Within our DFT code (PBEsol), SiC: 4H-SiC with 1 C, 2 N and 1 P added, and 3 Si removed, structure 66b968 is found to have an energy relative to the initial configuration of -1.60 eV. Within VASP (PBEsol), +0.26%-strained GaAs with Cd impurities at a density of 1.3×10¹⁴ cm⁻³ is found to have an E_bind of 23.9 meV, an RMS radius of 4.17 nm and a temperature at which carriers freeze out of 41.7 K. GaAs with 45% AlAs, doped with 10^19 cm⁻³ Be, grown at 900 °C with anion share 0.65 was studied in HSE (33% exact exchange) with Kumagai-Oba correction, where its acceptor ionization energy equals 0.0390 eV. TiN: the TiN(001) surface with 2 Al added and 1 N removed, structure 6ca92e was studied in our DFT code (PBEsol), where its energy relative to the initial configuration equals 0.19 eV. LaThPbSb (P4/nmm) was studied in r2SCAN, where its density equals 8.40 g/cc, its energy relative to competing phases equals 4 meV per atom, its cohesive energy per atom equals 4.82 eV per atom and its DOS(EF) equals 0.18 per eV per atom. Ce2Cu2In (P4/mbm) was studied in r2SCAN, where its density equals 7.50 g/cc, its energy relative to competing phases equals -10 meV per atom, its cohesive energy per atom equals 3.94 eV per atom and its DOS(EF) equals 0.95 per eV per atom. Within r²SCAN+rVV10, intermetallic BaTh₄IrPt₄ (Cmcm) is found to have a heat of formation of -1.15 eV per atom. Within r2SCAN, NaSbAsF7 (P1) is found to have a calculated min. direct gap of 5.15 eV. Within a learned potential, on a structure that the potential relaxed and DFT didn't, Rh2InSn2 (P-3m1) is found to have a mean atomic volume of the structure optimised with a machine-learned potential and not with DFT of 18.90 Å³ per atom, a formation energy from a machine-learning potential on its own relaxed structure without DFT relaxation of -0.493 eV per atom and an energy relative to competing phases from a machine-learning potential, on a geometry optimized with the potential but not with DFT of 8 meV per atom. DyThAsS2 (Pnma) (no spin) was studied in r2SCAN, where its V/N equals 23.6 Å³ per atom. CeTh₂O₆ (cerium thorium oxide) (Immm) was studied in r²SCAN+rVV10, where its heat of formation equals -4.08 eV per atom. Within HSE06, AgK₂SbCl₆ (P2₁/c) is found to have a calculated min. direct gap of 3.37 eV. The (101̄2) surface of intermetallic BaPdHg (P6₃/mmc) was studied in r2SCAN, where its γ_surf equals 0.51 J m⁻². Within r2SCAN, intermetallic Sc₃MgNi₂Ag (P4/nmm) is found to have a heat of formation of -0.33 eV per atom. beta-stannous tungstate (start: r²SCAN) was studied in GW (G₀W₀@r²SCAN), where its calculated energy band gap equals 5.72 eV. Experiment gives it a band gap of 2.6 eV (β, cubic). AlN: AlN with 1 Ge, 1 O and 1 H added, and 1 Al and 2 N removed, structure ae5b60 was studied in our DFT code (PBEsol), where its energy relative to the initial configuration equals -0.95 eV.